{"formula": "W₄ScB", "sg": "Cmcm", "xc": "r2SCAN", "average volume per atom [Å3/atom]": 14.8}
{"formula": "BiAc₃S₃", "sg": "R3c", "xc": "r2SCAN+rVV10", "density [g cm⁻³]": 8.03, "energy above the convex hull of competing phases [meV atom⁻¹]": 65, "cohesive energy [eV/atom]": 5.44}
{"formula": "VMgCuCaSe₄", "sg": "R3m", "xc": "r2SCAN", "average volume per atom [Å3/atom]": 21.3}
{"formula": "Nb₃YO₆", "sg": "Immm", "xc": "r2SCAN", "magnetic moment per atom [μB per atom]": 0.00}
{"formula": "GeSi₂Te₅", "sg": "P2₁/c", "xc": "r2SCAN+rVV10", "density [g cm⁻³]": 4.99, "cohesive energy [eV/atom]": 3.32, "DOS at EF [per eV per atom]": 0.08}
{"formula": "NaRuO₆H₆(112̄0)", "sg": "R3̄", "xc": "r2SCAN+rVV10", "γ_surf [J/m²]": 0.56}
{"formula": "Ga3CrTe6", "sg": "P-31m", "xc": "r2SCAN+rVV10", "average volume per atom [Å3/atom]": 30.0}
{"formula": "SiBI₇", "sg": "R3", "xc": "r2SCAN", "magnetic moment per atom [μB per atom]": 0.00}